Calculated properties

NbCuSiH (space group P4/nmm) by r²SCAN → net spin moment 0.00 μB per atom
RuAgF6 (space group P42/mcm) by GGA-PBE → net spin moment 0.00 μB per atom
MoTbO4Cl (space group C2/m) by r²SCAN (remark: 4f moments left out) → net spin moment 0.00 μB per atom
RhSm3 (space group Pnma) by GGA-PBE (remark: 4f moments left out) → net spin moment 0.00 μB per atom
Mo2V4O13 (space group C2/m) by r²SCAN → net spin moment 0.32 μB per atom
CsFrTe (space group F-43m) by r2SCAN+rVV10 → net spin moment 0.00 μB per atom
MoO2Br2 (space group Cc) by vdW-DF3-opt2 → net spin moment 0.00 μB per atom
KAtF4 (space group I4/mcm) by PBE0 → net spin moment 0.00 μB per atom
CsVMoCl6 (space group P3m1) by r2SCAN+rVV10 → net spin moment 0.00 μB per atom
Cr3Th2O13 (space group R32) by r2SCAN+U → net spin moment 0.00 μB per atom
NiTeSe (space group P3m1) by GGA-PBE → net spin moment 0.00 μB per atom
CoCsO2 (space group I-42d) by r²SCAN → net spin moment 0.00 μB per atom
VNbO4 (space group I41md) by GGA-PBE → net spin moment 0.33 μB per atom
Ba2AlRuO6 (space group Fm-3m) by r²SCAN → net spin moment 0.00 μB per atom
Ni9Co3Ti4 (space group P63/mmc) by r²SCAN → net spin moment 0.19 μB per atom
NaRe2O7 (space group I4/mmm) by r²SCAN → net spin moment 0.00 μB per atom
ZrGeTe (space group P4/nmm) by GGA-PBE → net spin moment 0.00 μB per atom
Ti3O4 (space group I4/mmm) by r²SCAN → net spin moment 0.00 μB per atom
Sr2Li2BN3 (space group R-3m) by GGA-PBE → net spin moment 0.00 μB per atom
MgK2As2 (space group P-421m) by HSEsol → net spin moment 0.00 μB per atom
Y2Li3As2P (space group R3m) by r2SCAN+rVV10 → net spin moment 0.00 μB per atom
Co2Y3Si3 (space group Cmcm) by r²SCAN → net spin moment 0.00 μB per atom
PdBa8Te5O24 (space group P21/m) by r²SCAN (remark: the magnetic order is undecided) → net spin moment 0.00 μB per atom
SrLaRuO4 (space group I4mm) by r²SCAN (remark: the magnetic order is undecided) → net spin moment 0.14 μB per atom